| Crystal | System | Theory | Remark | Result |
|---|---|---|---|---|
| reaction Mo(CH2CHCH2)Cp(CO)2* → Mo(CH2CHCH2)Cp(CO)* + CO* on Mo(110) precovered with 1.1 (Cp) per nm² | cell cross-section 1.75 nm^2 | harmonic transition-state theory on RPBE//rev-vdW-DF2 | may be too fast, as any rise to the separated fragments isn't counted | log10(sr) at 300 °C, with sr the reactive sticking coefficient without blocking by the layer 0.0 |
| the reaction Rh(CH2CHCH2)3* → Rh(CH2CHCH2)2* + CH2CHCH2* on Rh(111) precovered with 5.7 NH per nm² | 1.57 nm² cell | harmonic transition-state theory on optB88-vdW//rev-vdW-DF2 | the same calculation in rev-vdW-DF2 missed its lab check on clean surfaces' barriers; any barrier to entering the layer is left out; no saddle, and the path may rise further; may be too fast, as any rise to the separated fragments isn't counted | log10(sr) at 300 °C, with sr the reactive sticking coefficient without blocking by the layer -4.3 |
| reaction AlH3(N(CH3)3)* → AlH3* + N(CH3)3* on Ru(0001) precovered with 13.8 Al per nm² | cell cross-section 1.02 nm^2 | harmonic transition-state theory on RPBE//rev-vdW-DF2 | the surface itself rearranges; no saddle, as the path falls straight to the products; may be too fast, as any rise to the separated fragments isn't counted | log10 of the reactive uptake coefficient per gas-surface collision at T = 300 °C -6.1 |
| C₂H₄* → CH₂CH* + H* on Ir(111) precovered with 3.9 C/nm² | cell cross-section 1.03 nm^2 | harmonic transition-state theory on optB88-vdW//rev-vdW-DF2 | the same calculation in rev-vdW-DF2 missed its lab check on clean surfaces' barriers; the search may have missed a lower arrangement of the layer; any barrier to entering the layer is left out | log10(sr) at 300 °C, with sr the reactive sticking coefficient without blocking by the layer -0.1 |